Calculated properties

Sr(InxY1−x)2O4 (x = 0.625) (#62), disordered solid solution by r2SCAN meta-GGA -> volume 13.8 Å³/atom
hexagonal Ni2S6Ta9 (#189), (21-30) surface plane, S-terminated, with Ta, S, S (out of Ta2S), Ta, half a plane of Ta, Ta (out of TaS), S, Ni and Ta beneath and, on the other side, S-terminated, with S (out of TaS), half a plane of Ta, 2 Ta (out of Ta2S), NiTa, Ta, S, S, Ni and TaS beneath by r2SCAN meta-GGA -> mean surface energy 1.50 J/m², mean tensile surface stress averaged over directions -0.1 N/m
orthorhombic MnMoO6Te (#18), (013) surface plane, terminated by half a plane of O, with half a plane of Te, O (out of MnO2), half a plane of O, Mo, half a plane of O, half a plane of O, half a plane of O, MnO (out of MnO2), half a plane of Te, MnO2, half a plane of O and Mo beneath by r²SCAN+U+rVV10 -> outer atoms move out from slab middle (O) -0.18 Å
La2Fe2I (P63/mmc) by r²SCAN+rVV10 -> nearest neighbours (Fe–Fe) 2.39 Å, nearest neighbours (La–Fe) 3.04 Å, nearest neighbours (La–I) 3.51 Å
orthorhombic thallium(III) fluoride (#62), (010) surface plane, F-terminated, with TlF beneath, from the bulk band edges by r2SCAN meta-GGA -> electron affinity 8.12 eV
monoclinic Cu10S13Te4 (#8), point defect Cl_S, Wyckoff 4b, (x, y, z) = (0.37, 0.37, 0.52) by r²SCAN with HSE06 band edges (remark: further charges may be stable) -> transition level above valence band (0/-1) 0.98 eV, transition level below conduction band (0/-1) 0.27 eV
polar orthorhombic hafnium oxide, migration of the C_O–V_O pair, -2 charge state by HSE06 hybrid DFT -> migration barrier (along [0 0 1]) 3.12 eV, top of the highest hop in which the guest moves 3.12 eV
L12 Pt3Y (#221), (110) surface plane, terminated by half a plane of Pt, with YPt beneath by r2SCAN meta-GGA -> outer atoms move out from slab middle (Pt) -0.23 Å
cubic PtZr (#221), (110) surface plane, PtZr-terminated, with PtZr beneath by r2SCAN meta-GGA -> tensile surface stress averaged over directions 4.5 N/m
monoclinic strontium zinc tungstate (#14), point defect Zn_Sr, Δμ at the growth limit of lowest defect ΔH_f by r²SCAN with HSE06 band edges (remark: further charges may be stable; The perfect crystal gains by a distortion that a defect or a carrier set off in another calculation, so it is probably unstable at 0 K, and these numbers are for the undistorted form) -> formation energy with Fermi level at valence band top (charge +2) 0.47 eV, formation energy with Fermi level at valence band top (charge 0) 1.76 eV
orthorhombic IrLa2NiZn4 (#38), (100) surface plane, terminated by half a plane of Zn, with Zn and LaIr beneath by r2SCAN meta-GGA -> work function 3.71 eV
monoclinic Ca2FeO6Re (#14) by r2SCAN meta-GGA -> formation energy -2.42 eV/atom